Simulation summary

[transition-state theory on optB88-vdW//r2SCAN+rVV10] clean (110) surface of tungsten, reaction Mo(NtBu)2(NMe2)2 → Mo(NtBu)2(NMe2)* + NMe2* (Mo(NtBu)2(NMe2)2 = bis(tert-butylimido)bis(dimethylamido)molybdenum) at a full inhibitor layer of butanal (bound by butanal → C4H7O* + ½ H2; 4.0 per nm²), 1.48 nm² periodic slab, gas held at 10 Pa (remark: not checked against measurements; a structure isn't fully relaxed; from a constrained structure, not a true saddle; the inhibitors move aside, over an unknown barrier; with estimated vibrations): log10 of the forward rate constant from the adsorbed state (s⁻¹) at 250 °C = -36.3
[r2SCAN meta-GGA] molybdenum phosphide MoP (P-6m2, No. 187), Co impurity, rich limits from the elemental reference phases or the onset of spontaneous vacancy formation, neglecting secondary compound phases (remark: this method missed its lab check): equilibrium activation energy for diffusion by the Mo vacancy mechanism, relative to its most stable site (Mo-rich limit) = 5.97 eV, equilibrium Ea for Mo-vacancy-assisted diffusion from the ground-state site, P-rich = 4.56 eV
[B2GP-PLYP-D3(BJ)//ωB97X-D3(BJ)] gaseous In(Me-amd), name: (N,N'-dimethylacetamidinato)indium (remark: not checked against measurements): ionisation energy (vertical) = 7.39 eV, adiabatic ionization energy = 7.06 eV
[r2SCAN+rVV10] Pca2_1 HfO2:(Al,Ti) with 6.25% Al and 3.12% Ti on the cation sublattice and 1.56% charge-compensating V_O on the O sublattice, stress-free, single Hf29Al2TiO63 special quasirandom structure, collective polarization reversal through the Pbcm intermediate with oxygen crossing the cation planes (remark: not checked against measurements): transition-state energy for polarization switching, relative to the initial polar state = 151.3 meV per formula unit, reaction energy of polarization switching, E_final − E_initial, without dopant rearrangement = 12.0 meV per formula unit, Ps = ΔP/2 along the c axis = 74.2 μC cm⁻²
[PBE0-D3(BJ)] gaseous Hf(NMe2)3(NEtMe): dipole moment = 0.37 D, energy of the highest occupied molecular orbital = -5.75 eV, calculated E_gap (HOMO-LUMO) = 5.47 eV, ZPE = 927.6 kJ/mol, standard molar entropy S°_m(298 K) = 653 J/(mol K), harmonic vibrational frequency of the most intense IR band = 2962 cm-1
[r2SCAN+rVV10] Co(CO)3(NO) adsorbed on amorphous SiO2 with 4.1 OH per nm², coverage 0.69 per nm², intact (remark: one small patch, and a learned potential made the glass; the surface is metastable, as it has a lower form): energy cost of deforming the surface to its adsorbed geometry = 0.02 eV, deformation energy of the adsorbate = 0.05 eV, interaction energy of the deformed adsorbate and surface = -0.78 eV, E_ads,nl (nonlocal dispersion part of the adsorption energy) = -0.48 eV
[rev-vdW-DF2] AlH(CH3)2F on RuAl(100) with Al termination and an F precoverage of 13.0 per nm², cell cross-section 1.07 nm^2 (remark: this method missed its lab check on clean surfaces; the surface itself rearranges; the layer rearranges into a higher form than its reference, and a lower one may exist; it binds differently on the clean surface): ΔΔE_ads vs. clean surface (positive = weaker binding) = 2.08 eV
[PBEsol ΔSCF on r2SCAN geometries] beta-Si3N4, vacancy–phosphorus defect pair (Vac_N–P_Si), charge +2, on the N site with 3 Si at 1.73 to 1.74 Å, atom: Si with 3 N at 1.70 to 1.73 Å, 1.8 Å from the defect (remark: such values missed their lab check; the frozen core may make Si's shifts 10 to 20% too large; less sure, as charge may have moved towards the hole): Si 2p core-level shift relative to the perfect crystal = 0.91 eV
[ωB97M-V//ωB97X-D3(BJ)] gaseous AlHBr2, name: dibromohydridoaluminium: ionisation energy (vertical) = 10.87 eV, adiabatic ionization energy = 10.30 eV
[HSE06 hybrid DFT] aluminum nitride AlN, silicon at the aluminum position (Si_Al), charge 0, spin 1/2, about Cs symmetry, nucleus: Al with 4 N at 1.88 to 1.90 Å, 3.15 Å from the atom with the most spin (remark: this charge is never the stable one): e²qQ/h of ²⁷Al = -2.06 MHz, η_EFG = 0.67, integrated spin magnetization in the atom's Voronoi volume = 0.020 electrons, net s-electron spin within the atom's projector augmented-wave sphere = 0.007 electrons, p-projected spin magnetization within the atom's PAW sphere = 0.006 electrons, d-projected spin magnetization within the atom's PAW sphere = 0.001 electrons
[DFT (PBEsol)] indium phosphide InP, gadolinium at the indium position (Gd_In), charge-neutral: Gd self-force constant (same in all directions) = 9.8 eV/Å²
[LAK on r2SCAN geometries] amorphous-phase In2O3, O atom (bonded to 3 In; 2.98 Å from the defect) at an O vacancy holding one H (charge -1; as H on metal; the missing O was bonded to 3 In; nearest metals In at 1.8 Å, In at 1.9 Å, In at 2.2 Å, In at 3.5 Å and In at 3.5 Å) (remark: such values missed their lab check; a learned potential made the glass; it may ionize in a larger cell; metals trap two of the electrons, and in HSE06 such forms are almost never as stable as charge +1): C_Q(¹⁷O) = 5.00 MHz
[r2SCAN + T-matrix and Boltzmann transport] gallium nitride GaN, rhodium at the gallium position (Rh_Ga), defects of charge +2 at 1×10²⁰ cm⁻³, no scattering by free electrons or holes, mean over crystal directions (remark: this method missed its lab check on dopants that give free carriers): lattice thermal conductivity at 300 K with defect scattering from the mass difference only = 190 W/m-K
[rev-vdW-DF2//r2SCAN+rVV10] non-crystalline HfO2 with 6.7 surface OH groups per square nanometer, reaction O-H* + HfCp(NMe2)3 → O-Hf(C5H5)(NMe2)2* + HNMe2 (HfCp(NMe2)3 = (cyclopentadienyl)tris(dimethylamido)hafnium) at a full inhibitor layer of methanesulfonic acid (bound by MeSO3H + OH* → CH3SO3* + H2O; 4.2 per nm²), less one molecule per cell,, simulation cell cross-section 1.19 nm² (remark: not checked against measurements; one patch of a glass that a learned potential made; the reference layer relaxed to a lower form): reaction energy including product desorption, relative to the separated reactants = 0.43 eV
[r2SCAN meta-GGA] an O vacancy near the interface of amorphous ZrO2 on amorphous Al2O3, 3.1 Å into the amorphous Al2O3 from interface 2, at a site bonded to 3 Al (remark: one site in one model; shallow levels aren't counted; the defect moves or rebonds away from this site; a lower structure may be missing): energetically favored charge state with the Fermi level at the top of the valence band of amorphous ZrO2 = 2 e, most stable charge state when EF lies at the CBM of a-ZrO2 = 0.00 e
[r2SCAN+rVV10 with PBEsol's Born charges and ε∞] perovskite SrHfO3, (110) film at 0% biaxial strain, space group P-1, pseudocubic axes a ≤ b, single domain at 0 K and fixed strain (remark: not checked against measurements): out-of-plane differential permittivity averaged over fields from −1 to +1 MV/cm = 27.8, P_ind normal to the film (E = 1 MV/cm) = 2.38 μC cm⁻², out-of-plane energy storage density at 1 MV/cm = 1.19 J/cm³
[rev-vdW-DF2] solid In(iPr-guan)3, molecular crystal, SG P-1, 2 f.u./primitive cell: average length of the In–N bonds = 2.293 Å, shortest H···H contact between neighboring molecules = 2.22 Å, shortest intermolecular carbon–hydrogen contact distance = 2.83 Å, shortest C···C contact between neighboring molecules = 3.55 Å
[r2SCAN ΔSCF on r2SCAN+rVV10 geometries] bare Rh(111), Mg atom (in C5H5Mg; bonded to 5 C, and to 3 Rh of the surface) of reacted MgCp2 (split into C5H5Mg (on Rh) and C5H5 (on Rh)), coverage 1.01 per nm² (remark: not checked against measurements; other products may be lower): core-level Mg 2p3/2 binding-energy shift (relative to Mg bonded to 10 C in gaseous MgCp2, after adding the adsorbate-free surface's work function) = -2.03 eV, initial-state part of the Mg 2p3/2 shift (relative to Mg bonded to 10 C in gaseous MgCp2, after adding the adsorbate-free surface's work function) = 0.54 eV, final-state (screening) part of the Mg 2p3/2 shift (relative to Mg bonded to 10 C in gaseous MgCp2, after adding the adsorbate-free surface's work function) = -2.57 eV
[r2SCAN meta-GGA] low-density amorphous structure of InGaZnO4 at 5.24 grams per cubic centimetre, Zn atom (bonded to 4 O; 2.72 Å from the defect) at an O vacancy holding one H (charge -1; as H on metal; the missing O was bonded to 1 In, 1 Ga and 1 Zn; nearest metals Zn at 1.5 Å, Ga at 1.9 Å, In at 2.2 Å, Zn at 2.7 Å and In at 3.1 Å) (remark: such values missed their lab check; a learned potential made the glass; metals trap two of the electrons, and in HSE06 such forms are almost never as stable as charge +1): ⁶⁷Zn quadrupolar coupling constant C_Q = 20.3 MHz, quadrupolar asymmetry = 0.67
[transition-state theory on r2SCAN+rVV10] bare Cu(111), MoCl5 adsorbed on a full inhibitor layer of 3-hexyne (bound by hexyne → C6H9* + ½ H2; 2.7 per nm²), 1.48 nm² cell, gas at 10 Pa (remark: not checked against measurements; with estimated vibrations): log₁₀ of the equilibrium fractional surface coverage of the undissociated molecule at 400 °C, reactions excluded = 0.0
[B2GP-PLYP-D3(BJ)//ωB97X-D3(BJ)] splitting of a free AlCl2(NH2) molecule into neutral AlCl(NH2) and Cl fragments (remark: not checked against measurements): bond dissociation energy D_0 = 5.04 eV
[r2SCAN+rVV10] coincidence interface of Mo(110) with two sheets of graphene, near-coincidence match of 16:22 surface cells, in-plane rotation 6.2°, misfit accommodated by straining graphene -0.1% and -2.6% (remark: the same calculation in r2SCAN missed its lab check; an idealized interface; a lower structure may exist): interfacial work of adhesion = 0.99 J m-2
[ωB97M-V/SMD//B3LYP-D4 with no outer waters] CrF4(OH)(H2O)²⁻ (aq), quartet state, octahedral geometry: intrinsic atomic orbital partial charge on chromium = 1.59 e, IAO charge per coordinated F (avg.) = -0.76 e, q_IAO(OH ligand) = -0.67 e, net charge on the water ligand from IAO population analysis = 0.11 e, highest IAO charge on any H atom = 0.427 e, spin population on Cr = 2.84
[HSE06 hybrid DFT] vacant O site near the interface of (001)-oriented monoclinic HfO2 on amorphous SiO2, site with 1 Hf and 1 Si neighbors in amorphous SiO2, 0.6 Å away from interface 2 (remark: one site in one model; shallow levels aren't counted): thermodynamically stable charge state at EF = E_VBM of monoclinic HfO2 = 2 e, stable charge state at EF = E_CBM of monoclinic HfO2 = -1 e
[transition-state theory on ωB97M-V//r2SCAN+rVV10] non-crystalline Al2O3 with 7.2 surface OH groups per square nanometer, reaction Mo(MeCp)(CO)2(NO) → Mo(MeCp)(CO)(NO)* + CO (Mo(MeCp)(CO)2(NO) = dicarbonyl(methylcyclopentadienyl)(nitrosyl)molybdenum) at a full inhibitor layer of (dimethylamino)trimethylsilane (bound by SiMe3(NMe2) + H* → SiC3H9* + C2H7N; 2.7 per nm²), 1.11 nm² periodic slab, gas held at 10 Pa (remark: not checked against measurements; an unconfirmed saddle; one patch of a glass that a learned potential made; the slab has a lower form; with estimated vibrations): log10 of the forward rate constant from the adsorbed state (s⁻¹) at 250 °C = -8.5
[ωB97M-V//ωB97X-D3(BJ)] dissociative ionization of gaseous ZrCl2I into ZrClI + Cl⁺ + 2 e⁻ by electron impact (remark: not checked against measurements): 0 K thermochemical threshold energy = 18.22 eV
[HSE06 hybrid DFT] c-BN, nickel at the boron position (Ni_B), most stable geometry for each charge state (remark: not checked against measurements): (0/-1) charge transition level above the VBM at -1.5% hydrostatic volume change = 2.771 eV, (0/-1) charge transition level above the VBM at +1.5% hydrostatic volume change = 2.695 eV, charge transition level ε(0/-1) relative to the VBM at -2% biaxial strain in the (001) plane, most favorable defect orientation = 2.662 eV, charge transition level ε(0/-1) relative to the VBM at +2% biaxial strain in the (001) plane, most favorable defect orientation = 2.410 eV, (0/-1) charge transition level above the VBM at -1% strain under uniaxial stress along [110], most favorable defect orientation = 2.676 eV
[harmonic transition-state theory on rev-vdW-DF2] loss of one Cl atom from adsorbed MoO2Cl2 to the surface, forming MoO2Cl* and Cl*, on Si-terminated Mo5Si3(110) (remark: this method missed its lab check on barriers; the barrier may be too low, as DFT didn't follow the whole path; it probably has a faster way to split): 200 °C forward rate constant, log10(k/s⁻¹) = 8.0, 300 °C forward rate constant, log10(k/s⁻¹) = 9.0, 400 °C forward rate constant, log10(k/s⁻¹) = 9.6, log10(k_rev/s⁻¹) at 300 °C, per site at unit coverages = 1.6, log10 of the reactive sticking coefficient at 300 °C = 0.0
[PBE0-D3(BJ)//ωB97X-D3(BJ)] the gas-phase dissociative electron attachment e⁻ + CoCl2(OH2) → CoCl(OH2) + Cl⁻ (remark: not checked against measurements): 0 K thermochemical threshold energy = 0.32 eV
[r2SCAN with half a core hole] amorphous In-Ga-Zn oxide (In:Ga:Zn = 2:1:2), O atom (neighbours Ga at 1.97 Å (which has 3 O), Zn at 2.01 Å (4 O), In at 2.15 Å (4 O), In at 2.32 Å (6 O); 2.5 Å from the defect) at an O vacancy (charge 0; the missing O was bonded to 1 In, 1 Ga and 1 Zn; nearest metals Ga at 1.5 Å, Zn at 1.6 Å, In at 2.2 Å, Zn at 3.3 Å and Zn at 3.4 Å), 1 eV broadening, energy scale calibrated to ZnO's measured peak (remark: not checked against measurements; a learned potential made the glass): σ_peak (O K-edge absorption, 1st of 3 peaks) = 0.46 Mb, σ_peak (O K-edge, 2nd of 3 peaks) = 1.03 Mb, σ_abs at the 3rd of 3 O K-edge peaks = 1.17 Mb
[HSE06 hybrid DFT] O vacancy with added H and F near the interface of amorphous HfO2 on amorphous InGaZn4O7, 0.6 Å from interface 1 on the amorphous InGaZn4O7 side (remark: one site in one model; a metastable level; the glass itself may hold the carrier; this method missed its lab check): (+1/0) charge transition level above the a-InGaZn4O7 VBM = 0.83 eV
[HSE06 on r2SCAN+rVV10 geometries] wurtzite AlN with Mg on 33.3% of the cation sites and Ta on 16.7% of the cation sites, stress-free, one quasi-random Al24Mg16Ta8N48 cell (remark: this method missed its lab check): calculated E_gap (counting any defect levels) = 2.6 eV